Simulation summary

crystal  case  theory  remark  free-surface segregation energy from a substitutional site in bulk Ru (negative if bound) (solute left where the cleavage finds it) [eV]
Zr-doped (11$\bar{2}$1)[1$\bar{1}$00] symmetric tilt GB in hcp Ru  0.84 nm² per solute atom  DFT (r2SCAN)  not checked against measurements; the host has moments that may be an artifact  -1.47